Calculated properties

r²SCAN predicts that the (321) surface of A15 V3Ge (space group Pm-3n) has a surface energy per unit area of 2.38 J/m2. r²SCAN gives Nb6Pd7(01-15) surface (space group R-3m) (remark: perhaps lowered by a distortion) a surface energy per unit area of 1.82 J/m2.